Simulation summary

a Si vacancy with added H near the interface of Si3N4 on Si(001), 3.8 Å into the Si from interface 1 by DFT-r2SCAN (remark: one site in one model; the defect moves or rebonds away from this site; includes a wider rearrangement of the stack; a broken-symmetry spin state; not checked against measurements) -> hydrogen binding energy relative to its interstitial position 8.5 Å into the silicon (Fermi energy at the conduction-band minimum of Si, positive if favourable) 1.47 eV